Computed values

compound	case	method	angle between two O–C bonds at the central oxygen atom [deg]
diamond (carbon)	O interstitial defect (O_i), charge 0, C2 symmetry, atom: the defect's O, with 2 C as neighbours	DFT (r2SCAN)	137